First-principles data

## β-cuprous iodide (space group P$\bar{3}$m1, no. 164), atomically thin sheet, 3 monolayers
HSE06+D3 results
cleavage energy: 0.19 J/m2

## RuSrGe$_3$ (10$\bar{1}$0) surface (space group P6$_3$/mmc, no. 194), film thickness 10.6 Å
HSE06 results
density of states within about 0.2 eV of the Fermi level: 0.459 states/eV per atom

## Cd$_2$SeTe (space group P4/nmm, no. 129)
vdW-DF3-opt2 results
remark: doubtful: it includes the strain energy of another functional's geometry
formation energy: -0.38 eV/atom

## V5Mo3 (space group P4/mmm), (110) surface, 4.3 Å film
r²SCAN+rVV10 results
density of states within about 0.2 eV of the Fermi level: 1.486 states/eV per atom

## Ag$_2$CsBr$_2$Cl (space group Ama2, no. 40)
PBEsol results
hole mass (harmonic mean over directions): 1.286 m_e
energy of mixing from CsAg2Br3 and CsAg2Cl3 in the Cmcm structure: -0.152 meV/atom

## AgPt$_9$Fe$_2$ (space group P4/mmm, no. 123)
PBEsol results
density of states within about 0.4 eV of the Fermi level: 0.929 states/eV per atom
spin polarisation near the Fermi level: -20.96 %
largest spin moment on one atom: 3.265 μB

## HfCo$_2$Si$_2$ (space group I4/mmm, no. 139), Ge incorporated on the Co sublattice, site fraction 1/10
BEEF-vdW results
substitution energy: 2.61 eV

## Sn2GeSeTe2 (space group P3m1)
HSE06 results
calculated widest gap near the Fermi level: 0.571 eV
calculated gap between filled and empty levels: 0.571 eV